Calculated properties

When a surface Ni atom (bonded to 4 Si, and to Ti of the adsorbate; 0.1 Å below the adsorbate-free surface's top heavy atom) beside intact adsorbed Ti(OMe)4 on bare Pnma-NiSi(010) (shortest cell edge along b) (at a coverage of 0.89/nm²) is calculated with PBEsol ΔSCF on r2SCAN+rVV10 geometries (remark: its lab check passed, but had no case like this; the thin slab distorts; the surface is metastable, as it has a lower form; partly dissociated, with a bond stretched by over 18%), the ΔEB(Ni 2p3/2) relative to the substrate line is -0.26 eV.